Simulation summary

chlorine substituting for aluminum at the metastable Σ5 (310)[001] symmetric tilt GB in θ-CuAl2, A = 0.91 nm² per solute | RPBE (remark: not checked against measurements; a lower structure may exist; the solute relaxes over 1 Å off that site) | energy of the solute at its most stable segregation site minus that on a substitutional site in bulk CuAl2 -1.52 eV